Within HSE, a Ta–H defect pair (Ta<sub>Mo</sub>–H<sub>i</sub>) in 2H-molybdenum disulfide (remark: shallow levels aren't counted) is found to have a q (only stable state) of 0 e.